Task: estimate the HSE06 hybrid DFT result for the (10-14) surface of Y2(SO4)3 (R-3c) (YO2-terminated, with O beneath, from the bulk band edges).
Answer: E_vac − E_VBM 8.5 eV

Q: What does HSE06 hybrid DFT give for the (101) surface of MgGa2SnN4 (I-42m) (terminated by a half-occupied layer of Mg, with N beneath, from the bulk band edges)?
A: The E_vac − E_VBM is 6.0 eV.

Q: What does HSE06 hybrid DFT give for the (40-1) surface of Cu2TiS3 (C2/m) (CuS-terminated, with S beneath, from the bulk band edges)?
A: The E_vac − E_VBM is 5.7 eV.

Q: What does r²SCAN+rVV10 give for the (100) surface of Ba3Zr2S7 (I4/mmm) (ending in Ba3Zr2S7 over Ba3Zr2S7, from the bulk band edges)?
A: The E_vac − E_VBM is 5.0 eV.

Q: What does r²SCAN+U give for the (101) surface of FeIn(AsO4)2 (I-4m2) (Fe-terminated, with 2 O beneath, from the bulk band edges)?
A: The E_vac − E_VBM is 8.0 eV.

Q: What does r²SCAN+rVV10 give for the (102) surface of ordered SnSe0.75S0.25 (Pm) (Se-terminated, with Se and 2 Sn beneath, from the bulk band edges)?
A: The E_vac − E_VBM is 5.0 eV.

Q: What does HSE06 hybrid DFT give for the (100) surface of Mg3CdTe4 (P-43m) (ending in Mg (out of MgCd) over 2 Te, from the bulk band edges)?
A: The E_vac − E_VBM is 7.3 eV.

Q: What does r2SCAN meta-GGA give for the (110) surface of Ca2Fe7O11 (C2/m) (O-terminated, with FeO (out of FeO2) and O beneath, from the bulk band edges)?
A: The E_vac − E_VBM is 4.7 eV.

Task: estimate the HSE06 hybrid DFT result for the (110) surface of C6H12Cl2GeSe2 (Cmc21) (ending in H over Ge, from the bulk band edges).
Answer: E_vac − E_VBM 5.2 eV

Task: estimate the r²SCAN+U+rVV10 result for the (001) surface of In2Cr3F8 (P-1) (In-terminated, with F beneath, from the bulk band edges).
Answer: E_vac − E_VBM 4.6 eV

Task: estimate the HSE06 hybrid DFT result for the (110) surface of Zn3BeTe4 (I-42m) (ending in ZnBeTe2 over Te, from the bulk band edges).
Answer: E_vac − E_VBM 5.7 eV

Task: estimate the HSE06 hybrid DFT result for the (110) surface of ordered GaSb0.75As0.25 (P-43m) (Ga2Sb2-terminated, with Ga2SbAs beneath, from the bulk band edges).
Answer: E_vac − E_VBM 4.9 eV